First-principles data

compound	symmetry	system	method	remark	result
hafnium zirconate	Pc	complex of aluminum on the zirconium site and tantalum on the hafnium site, modeled as an ordered alloy	HSE06 hybrid DFT	some electrons of Al_Zr–Ta_Hf(-3) may be the host's own; some electrons of Al_Zr–Ta_Hf(-4) may be the host's own	(3−/4−) transition level above the valence band 5.24 eV; (3−/4−) transition level below the conduction band 0.35 eV
wurtzite beryllium monoxide	-	missing oxygen atom	HSE06 hybrid DFT	-	(2+/+) double donor level above the valence band 4.02 eV; (2+/+) double donor level below the conduction band 5.55 eV; (+/0) donor level above the valence band 4.08 eV; (+/0) donor level below the conduction band 5.49 eV; (0/2−) transition level above the valence band 8.41 eV; (0/2−) transition level below the conduction band 1.17 eV